Calculated properties

crystal; space group; case; functional; remark; result
Ti2TaAg3Al6; No. 107; -; SOGGA; -; electronic DOS in a window of about ±0.4 eV centered on the Fermi energy 0.641 states/eV per atom
K2NbRuO6; Fm-3m; neutral H interstitial, 40-atom cell, from the pure elements; r²SCAN+SOC; doubtful: it includes the strain energy of another functional's geometry; defect formation energy -0.4 eV
MnRh3Zn4; No. 123; Mn_Zn^{0} center (next to 8 Rh and 6 Zn), 32-atom supercell, referenced to the pure elements; MACE-MPA-0 (machine-learned potential); -; defect formation energy 0.2 eV
anatase titanium dioxide; -; Se_O center, site fraction 1/20; SevenNet-0 (machine-learned potential); -; substitution energy E_sub 5.0 eV
Chevrel-phase SrMo6Se8; -; Ti_Mo center, site fraction 1/12; DFT (PBEsol); -; substitution energy E_sub -0.9 eV
YPd4Sb2; No. 136; (001) face, 6.5 Å thick film; r2SCAN meta-GGA; -; electronic DOS in a window of about ±0.2 eV centered on the Fermi energy 0.471 states/eV per atom
YRhZn4; No. 216; Hf_Y center, site fraction 1/4; HSE06 hybrid DFT; doubtful; "net spin magnetization integrated over the cell 0.250 μB; largest on-site spin moment 0.052 μB"
BaLaTe2; No. 166; (11-20) face, 4.6 Å thick film; rMS-RPBEl; -; electronic DOS in a window of about ±0.2 eV centered on the Fermi energy 0.811 states/eV per atom